{"formula": "the reaction MoOCl2* → MoCl2* + O* on Mo(321)", "xc": "RPBE//rev-vdW-DF2", "forward barrier Ea,fwd, referenced to the adsorbed reactant [eV]": 0.27}
{"formula": "the reaction Mo(N(CH3)2)3(NH2)* → Mo(N(CH3)2)2(NH2)* + N(CH3)2* on Mo/N-terminated β-Mo2N(001)", "xc": "optB88-vdW//rev-vdW-DF2", "remark": "the same calculation in rev-vdW-DF2 missed its lab check; the barrier may be too low, as DFT didn't follow the whole path", "forward barrier Ea,fwd, referenced to the adsorbed reactant [eV]": 0.68}
{"formula": "the reaction CCHCCO* → CCHC* + CO* on Ru(10-11)", "xc": "r²SCAN+rVV10//rev-vdW-DF2", "remark": "the same calculation in rev-vdW-DF2 missed its lab check", "forward barrier Ea,fwd, referenced to the adsorbed reactant [eV]": 0.37}
{"formula": "the reaction Ir(CO)* → Ir* + CO* on Ir(111) precovered with 5.8 CO per nm²", "case": "1.03 nm² cell", "xc": "RPBE//rev-vdW-DF2", "forward barrier Ea,fwd, referenced to the adsorbed reactant [eV]": 1.12, "transition-state energy relative to that on the clean surface, both referenced to the gas phase [eV]": 0.87}
{"formula": "reaction Rh(acac)(CO)2* → Rh(CO)2* + acac* on Rh(111) precovered with 10.2 O per nm²", "case": "1.57 nm² cell, acac: acetylacetonate", "xc": "optB88-vdW//rev-vdW-DF2", "remark": "the same calculation in rev-vdW-DF2 missed its lab check on clean surfaces' barriers; a lower path may have been missed", "forward barrier Ea,fwd, referenced to the adsorbed reactant [eV]": 0.85}
{"formula": "reaction Al(Cp)* → Al* + (Cp)* on Al-terminated Al3Ta(110)", "xc": "rev-vdW-DF2", "remark": "this method missed its lab check", "forward barrier Ea,fwd, referenced to the adsorbed reactant [eV]": 0.36, "TS energy vs. gas-phase reactant [eV]": -1.07}
{"formula": "splitting of chemisorbed SiH₂F into adsorbed SiH₂ and a fluorine adatom on Si-terminated MoSi₂(112) with the tetragonal structure", "xc": "optB88-vdW//rev-vdW-DF2", "remark": "the same calculation in rev-vdW-DF2 missed its lab check", "forward barrier Ea,fwd, referenced to the adsorbed reactant [eV]": 0.74}
{"formula": "TiF₃(a) → TiF₂(a) + F(a) step on the C49-TiSi₂(021) slab terminated by Si (bulk cell with a < c < b)", "xc": "optB88-vdW//rev-vdW-DF2", "remark": "the same calculation in rev-vdW-DF2 missed its lab check; the surface itself rearranges", "forward barrier Ea,fwd, referenced to the adsorbed reactant [eV]": 0.73}
{"formula": "the reaction Ta(NH2)F* → Ta(HF)(NH)* on N-terminated ε-TaN(10-11)", "xc": "r²SCAN+rVV10//rev-vdW-DF2", "remark": "the same calculation in rev-vdW-DF2 missed its lab check", "forward barrier Ea,fwd, referenced to the adsorbed reactant [eV]": 2.63}